Simulation summary

DFT (LDA) gives TiPtS2Se2 (space group C2/m) (remark: doubtful: it includes the strain energy of another functional's geometry) a formation energy per atom of -0.73 eV per atom.
MACE-MPA-0 (machine-learned potential) gives Ru4GeSn (space group P-6m2) a lowest zone-center optical phonon frequency (negative if imaginary) of -97.64 1/cm.